With GGA-PBE, we obtain for Na4AuCuP2 (C2/m) a cell length a of 6.938 Å, a cell length b of 8.731 Å, a cell length c of 5.507 Å, a ρ of 4.126 g/cm3, a mean distance to the closest neighbouring atom of 2.628 Å and an angle between the a and c axes of the conventional cell of 90.94 degrees.
With GGA-PBEsol, we obtain for a sheet of Al2SeS (on the lattice of Ga2SeS) a calculated direct band gap of 2.632 eV.
With SCAN, we obtain for a sheet of SnCl2 an ionization potential of 6.96 eV.
Calculations on VWSe5 (Pmn2_1) (at 2.5 gigapascals) with HSE yield a maximum atom-resolved spin moment of 1.384 Bohr magnetons.